Computed values

formula, case, theory, remark, result
H/Si(100)-(2×1) with H-Si-Si-H dimers, "etch step H2O2(g) → H2O (near the surface, with no covalent bond to it) + O (on the site's neighbour Si and a further Si), with the surface's Si-Si parted (the first reaction of H2O2 near the Si-Si back bond of (*Si)2(*SiH)SiH; biaxially strained by +2%), A_cell = 1.23 nm²", transition-state theory on HSE06-D3(BJ)//r2SCAN+rVV10 with a ωB97M-V cluster correction, r2SCAN+rVV10 missed its lab check on barriers; another bond may react more easily, log10(r/s⁻¹) for barrier crossing per vacant site from the gas at 1 Torr and 25 °C -15.8; log10(r/s⁻¹) for barrier crossing per vacant site from the gas at 1 Torr and 250 °C -8.0; log10(r/s⁻¹) for barrier crossing per vacant site from the gas at 1 Torr and 600 °C -3.7; log10 of the rate constant in s⁻¹ for passage from the adsorbed state through the TS at 25 °C -10.1; log10 of the rate constant in s⁻¹ for passage from the adsorbed state through the TS at 250 °C -0.8; log10 of the rate constant in s⁻¹ for passage from the adsorbed state through the TS at 600 °C 4.2
chlorinated α-Al2O3(0001) carrying 5.1 terminal Cl and 5.1 μ-OH groups per nm², "reaction O-H* + Si2Cl6 → O-Si(SiCl3)Cl2* + HCl (first ligand exchange; SiCl3 = trichlorosilyl), A_cell = 1.37 nm²", transition-state theory on HSE06-D3(BJ)//r2SCAN+rVV10, r2SCAN+rVV10 missed its lab check on barriers, log10(r/s⁻¹) per free site from the gas at 1 Torr and 100 °C -34.6; log10(r/s⁻¹) per free site from the gas at 1 Torr and 200 °C -27.4; log10(r/s⁻¹) per free site from the gas at 1 Torr and 300 °C -22.7; log10(r/s⁻¹) per free site from the gas at 1 Torr and 400 °C -19.4; lg(k/s⁻¹) for passage over the barrier from the adsorbed state at 100 °C -27.3; lg(k/s⁻¹) for passage over the barrier from the adsorbed state at 200 °C -19.1